First-principles data

crystal	theory	remark	formation energy [eV/atom]	expt.
romarchite (SnO)	LDA	doubtful: it includes the strain energy of another functional's geometry	-1.52	formation enthalpy = -286 kJ/mol, or -1.482 eV/atom (298 K)